Formula; Symmetry; Case; Theory; Remark; Result
monoclinic O₂Zr; P2₁/c; (N(O) + Ti(Zr)) complex; DFT-r2SCAN; -; "lowest energy found relative to the nearest pair (charge -1, 4.63 Å apart) 0.12 eV; lowest energy found relative to the nearest pair (charge -1, 4.94 Å apart) 0.12 eV"
BrMoNdO₄; P1̄; Vac(Nd) center, site 2i at 0.14 0.13 0.73; DFT-HSE06; 4f levels left out; "transition level above valence band (+1/-1) 0.54 eV; transition level below conduction band (+1/-1) 2.52 eV; transition level above valence band (-1/-2) 1.58 eV; transition level below conduction band (-1/-2) 1.49 eV; transition level above valence band (-2/-3) 1.74 eV; transition level below conduction band (-2/-3) 1.32 eV"